the reaction AlH(CH3)2I* → Al(CH3)2I* + H* on Al-terminated Al3Ta(110) by r2SCAN+rVV10//rev-vdW-DF2 (remark: this method puts whole depositions too far uphill) -> ΔrE for separately adsorbed species -0.10 eV
Ru(0001) (clean surface), reaction [C2H3O2]* + HfCl4 → Cl* + [C2H3O2]HfCl3* at a full inhibitor layer of acetic acid (bound by AcOH → C2H3O2* + ½ H2; 7.6 per nm²), cell footprint 1.57 nm² by optB88-vdW//r2SCAN+rVV10 (remark: not checked against measurements; a chelated product may be lower; a product has no bond to the surface, and might desorb) -> energy change of reaction from isolated reactants to adsorbed products -0.83 eV
CuO* dissociation to Cu* and O* on the Cu(111) surface by r2SCAN+rVV10//rev-vdW-DF2 (remark: this method puts whole depositions too far uphill) -> ΔrE for separately adsorbed species -0.08 eV
amorphous SiO2 with 4.1 OH per nm², reaction [C4H7O2]* + HfCl4 → Cl* + [C4H7O2]HfCl3 at a full inhibitor layer of butanoic acid (bound by nPrCOOH + OH* → C4H7O2* + H2O; 3.4 per nm²), less one molecule per cell,, 1.45 nm² cell by ωB97M-V//r2SCAN+rVV10 (remark: not checked against measurements; one patch of a glass that a learned potential made; the slab has a lower form) -> energy change of reaction from isolated reactants to adsorbed products -0.40 eV
reaction Mo(Cp)* → Mo(cyclo[CCHCHCHCH])* + H* on Si-terminated tetragonal MoSi2(112) by rev-vdW-DF2 (remark: this method puts whole depositions too far uphill) -> ΔrE for separately adsorbed species 0.13 eV
CH₃OH_ad → CH₂OH_ad + H_ad on PtSi (011) (Si-terminated, axes b < a < c) by rev-vdW-DF2 (remark: not checked against measurements) -> ΔrE for separately adsorbed species -0.48 eV
the reaction COOH* → CO* + OH* on Al-terminated RuAl(100) by rev-vdW-DF2 (remark: not checked against measurements) -> ΔrE for separately adsorbed species -0.30 eV
the reaction cyclo[C(CHCH3)CHCHCHCH]* → cyclo[C(CH)CHCHCHCH]* + CH3* on Ni-terminated δ-Ni2Si(100) (axes b < a < c) by RPBE//rev-vdW-DF2 (remark: not checked against measurements) -> ΔrE for separately adsorbed species 0.77 eV
TiSi(210) surface reaction TiBr₃* → TiBr₂* + Br* (Si-terminated slab, cell edges b < c < a) by optB88-vdW//rev-vdW-DF2 (remark: this method puts whole depositions too far uphill) -> ΔrE for separately adsorbed species 0.43 eV
elementary step RhCl(PF₃)₂* + AlH₃* → Rh(PF₃)₂* + AlH₃Cl* on Al/Rh-terminated RhAl(110) by rev-vdW-DF2 (remark: this method puts whole depositions too far uphill) -> ΔrE for separately adsorbed species -1.07 eV
Ti(CH₃)Cl(ads) → TiCl(ads) + CH₃(ads) on Al₃Ti(110) with Al termination by RPBE//rev-vdW-DF2 (remark: this method puts whole depositions too far uphill) -> ΔrE for separately adsorbed species 0.20 eV
OH/NH-covered β-Si₃N₄(0001), with 6.0 OH nm⁻² and 6.0 NH nm⁻², reaction O-H* + HfCp(NMe2)3 → O-Hf(C5H5)(NMe2)2* + HNMe2 (HfCp(NMe2)3 = (cyclopentadienyl)tris(dimethylamido)hafnium), cell footprint 1.50 nm² by r2SCAN+rVV10 (remark: not checked against measurements; the gaseous product is hardly bound there; the slab has a lower form) -> energy change of reaction from isolated reactants to adsorbed products -1.51 eV
dissociation of adsorbed C2 into 2 C adatoms on Ir(211) by RPBE//rev-vdW-DF2 (remark: not checked against measurements) -> ΔrE for separately adsorbed species 0.00 eV
SiHCl_ad → SiCl_ad + H_ad on IrSi (011) (Si-terminated, axes b < a < c) by rev-vdW-DF2 (remark: not checked against measurements) -> ΔrE for separately adsorbed species 0.06 eV
clean GaP(001)-2×4 with mixed dimers, reaction In(CH3)3(g) → In(CH3)2* + CH3* (dissociative adsorption; In(CH3)2 goes to the P atom and CH3 to the Ga atom) at the two atoms of one dimer (bare Ga and bare P), 2.36 nm² cell by RPBE//r2SCAN+rVV10 (remark: not checked against measurements) -> energy of reaction, from isolated reactants to product -0.87 eV
Mo(110) (clean surface), reaction MoO2Cl2 → MoO2Cl2* (between the inhibitors) at a full inhibitor layer of 1-hexyne (bound by BuCCH → C6H9* + ½ H2; 5.9 per nm²), less one molecule per cell,, cell footprint 1.54 nm² by rev-vdW-DF2//r2SCAN+rVV10 (remark: not checked against measurements) -> energy change of reaction from isolated reactants to adsorbed products -2.26 eV
amorphous Al₂O₃ film surface with an areal OH density of 7.2/nm², reaction O-H* + Ta(NMe2)5 → O-Ta(NMe2)4* + HNMe2 (Ta(NMe2)5 = pentakis(dimethylamido)tantalum), cell footprint 1.11 nm² by optB88-vdW//r2SCAN+rVV10 (remark: not checked against measurements; one patch of a glass that a learned potential made; other bonds change too; the slab has a lower form) -> energy change of reaction from isolated reactants to adsorbed products -2.43 eV, ΔEr for non-interacting reactants going to non-interacting products -1.45 eV, energy cost of desorbing the volatile by-product 0.97 eV
fluorosilicate glass (SiOF) with 7% F (modelled as Si36F8O68), reaction Si-O + H2O → Si-OH + H-O of one molecule with one Si-O bond, at one 1.62 Å bond picked as typical, with the attacked Si bonded to 4 O, and the leaving O to 2 Si at an angle of 150° to the bond by r2SCAN on r2SCAN+rVV10 geometries (remark: the same calculation in r2SCAN+rVV10 missed its lab check on reaction energies; the glass is a bond-switching model) -> reaction energy ΔE referenced to the isolated molecule and the bare glass, negative if favorable 0.49 eV
I-covered Co(0001) (4.8 I atoms per nm² on the terrace), etch step *CoI + *I → CoI2(g) (the Co is an adatom, and takes I from the terrace), simulation cell with a 0.84 nm² cross-section parallel to the surface by r2SCAN+rVV10 (remark: not checked against measurements; another form of the site takes a further ligand with no barrier) -> ΔEr to the lowest-energy adsorbed product found -0.53 eV
chlorine transfer from adsorbed Ta(NH)Cl₃ to the N-terminated ε-TaN(101̄1) surface to form adsorbed Ta(NH)Cl₂ by rev-vdW-DF2 (remark: this method puts whole depositions too far uphill) -> ΔrE for separately adsorbed species -0.96 eV
Cl-passivated Ge(111), reaction SiH3(g) + Cl* → SiH3Cl(g) (abstraction by a radical) at a surface Ge atom, cell cross-section 1.25 nm² parallel to the surface by HSE06-D3(BJ)//r2SCAN+rVV10 with a CCSD(T) cluster correction (remark: not checked against measurements; its electronic state is in doubt) -> energy change from separated reactants to products still adsorbed on the surface -1.46 eV, energy needed to release the adsorbed product into the gas phase 0.36 eV
Pt(111) with 3.7 Cl per nm² on its terrace, etch step *PtCl + *Cl → PtCl2(g) (the Pt is an adatom, and takes Cl from the terrace), 1.07 nm² cell by RPBE//r2SCAN+rVV10 (remark: not checked against measurements; its electronic state is in doubt; the open-shell product is less sure) -> energy change of reaction through to fully separated products 1.31 eV, energy of the desorbed gaseous product relative to its adsorbed state 1.40 eV, ΔE_des of the volatile product from its most stable adsorbed configuration located 1.78 eV
AlN(101̄0) surface with every top-layer Al capped by one OH and every top-layer N capped by one H, reaction O-H* + HfCl4 → O-HfCl3* + HCl (first ligand exchange), cell cross-section 0.93 nm² parallel to the surface by rev-vdW-DF2//r2SCAN+rVV10 (remark: not checked against measurements; other bonds change too) -> energy change on going from the separated reactants to the separated products -0.93 eV
amorphous HfO₂ film surface with an areal OH density of 6.7/nm², reaction C4H7O2* + H* → C3H8 + CO2* at a full inhibitor layer of butanoic acid (bound by nPrCOOH + OH* → C4H7O2* + H2O; 5.0 per nm²), cell footprint 1.19 nm² by HSE06-D3(BJ)//r2SCAN+rVV10 (remark: r2SCAN+rVV10 missed its lab check on layers' densities and losses; a product that is written as adsorbed lies loose; one patch of a glass that a learned potential made; other bonds change too) -> heat of reaction at the DFT energy level (ΔE), to adsorbed products 1.49 eV, ΔEr (gaseous product desorbed) 1.93 eV, energy cost of desorbing the volatile by-product 0.44 eV